* tetragonal CeORuSb (P4/nmm, No. 129): rev-vdW-DF2 density of states N(E) averaged over approximately EF ± 0.2 eV 1.755 states/eV per atom, spin polarisation in the vicinity of the Fermi level 71.53 %, largest atomic spin magnetic moment 0.667 Bohr magnetons
* tetragonal Au₂CuTa (P4/mmm, No. 123): M06-SX density of states N(E) averaged over approximately EF ± 0.2 eV 0.329 states/eV per atom, Fermi-surface average of vF 10.11 10⁵ m/s
* Co2Ag2Cu3 (R3m), at 3 GPa: PBEsol (remark: doubtful) density of states N(E) averaged over approximately EF ± 0.2 eV 0.774 states/eV per atom, spin polarisation in the vicinity of the Fermi level -60.16 %
* HfPt2Al (Fm-3m): r2SCAN density of states N(E) averaged over approximately EF ± 0.2 eV 0.492 states/eV per atom, Fermi-surface average of vF 6.920 10⁵ m/s
* hexagonal Au₂Bi₂In (P6₃/mmc, No. 194), P = 8 GPa: r2SCAN density of states N(E) averaged over approximately EF ± 0.2 eV 0.312 states/eV per atom
* MnCu4ZnGaSn (P4/mmm): r2SCAN density of states N(E) averaged over approximately EF ± 0.2 eV 0.283 states/eV per atom, spin polarisation in the vicinity of the Fermi level -23.42 %, largest atomic spin magnetic moment 3.795 Bohr magnetons
* cubic Cr₂Ir (Fd3̄m, No. 227), (001) plane strained biaxially by +0.5%: optB86b-vdW density of states N(E) averaged over approximately EF ± 0.2 eV 0.783 states/eV per atom
* Mn2Ga2Se5 (P-3m1): rVV10+SOC (remark: not the ground state) density of states N(E) averaged over approximately EF ± 0.2 eV 0.260 states/eV per atom, largest atomic spin magnetic moment 4.165 Bohr magnetons, maximum on-site orbital magnetic moment (absolute value) 0.019 Bohr magnetons
* monoclinic Au₆Fe₂Li (C2/m, No. 12): mBEEF density of states N(E) averaged over approximately EF ± 0.2 eV 0.575 states/eV per atom, spin polarisation in the vicinity of the Fermi level -56.29 %, largest atomic spin magnetic moment 3.281 Bohr magnetons
* tetragonal Ba₂IrO₄ (I4/mmm, No. 139), biaxially strained by +1.6% in the (100) plane, cell otherwise fixed: OFR2 density of states N(E) averaged over approximately EF ± 0.2 eV 0.562 states/eV per atom
* rhombohedral NiPt₂Ru₅ (R3̄m, No. 166): PBEsol density of states N(E) averaged over approximately EF ± 0.2 eV 1.559 states/eV per atom, spin polarisation in the vicinity of the Fermi level 4.48 %, largest atomic spin magnetic moment 0.421 Bohr magnetons
* hexagonal GePdTi (P6̄2m, No. 189), -1% uniaxial strain parallel to [11̄00]: HSE06 density of states N(E) averaged over approximately EF ± 0.2 eV 0.228 states/eV per atom, strain energy per atom 0.931 meV per atom, uniaxial stress (+ tensile, − compressive) -1.816 GPa
* tetragonal Co₄PSi₃Y₂ (P4mm, No. 99), +2% strain along the [110] axis, no transverse cell relaxation: PBEsol density of states N(E) averaged over approximately EF ± 0.2 eV 0.638 states/eV per atom, spin polarisation in the vicinity of the Fermi level 15.50 %, largest atomic spin magnetic moment 0.394 Bohr magnetons, strain energy per atom 4.353 meV per atom, uniaxial stress (+ tensile, − compressive) 5.107 GPa
* orthorhombic ScTe₂ (Immm, No. 71): LDA density of states N(E) averaged over approximately EF ± 0.2 eV 0.342 states/eV per atom
* L12 Al₃Ti, biaxially strained by +1.5% in the (001) plane, cell otherwise fixed: WC density of states N(E) averaged over approximately EF ± 0.2 eV 0.607 states/eV per atom, Fermi-surface average of vF 5.126 10⁵ m/s, strain energy per atom 5.586 meV per atom, mean biaxial stress (tension positive) 3.712 GPa
* orthorhombic CdNZr₂ (Cmcm, No. 63): N12 density of states N(E) averaged over approximately EF ± 0.2 eV 0.538 states/eV per atom
* ScZr8 (P6/mmm): r2SCAN density of states N(E) averaged over approximately EF ± 0.2 eV 0.590 states/eV per atom
* Cs2NaVI6 (P-3m1): LAK density of states N(E) averaged over approximately EF ± 0.2 eV 0.531 states/eV per atom, spin polarisation in the vicinity of the Fermi level 99.93 %, largest atomic spin magnetic moment 2.034 Bohr magnetons
* trigonal Cu₃Hf₂Ti₂ (P3m1, No. 156): r2SCAN density of states N(E) averaged over approximately EF ± 0.2 eV 1.173 states/eV per atom
* ZrSeTe (Immm), at 4.5 GPa: HSE06+D3(BJ) density of states N(E) averaged over approximately EF ± 0.2 eV 0.474 states/eV per atom
* orthorhombic Ga₂MgPt₄Sc (Amm2, No. 38): PBEsol density of states N(E) averaged over approximately EF ± 0.2 eV 0.319 states/eV per atom
* rhombohedral Cd₄PbTe₅ (R3̄m, No. 166), P = 4.5 GPa: LDA (remark: doubtful) density of states N(E) averaged over approximately EF ± 0.2 eV 0.302 states/eV per atom
* Ag2Zn3Al3 (R32): vdW-DF-cx (remark: doubtful) density of states N(E) averaged over approximately EF ± 0.2 eV 0.179 states/eV per atom
* rhombohedral Bi₂Se₃ (R3̄m, No. 166), P = 2 GPa: LAK density of states N(E) averaged over approximately EF ± 0.2 eV 0.136 states/eV per atom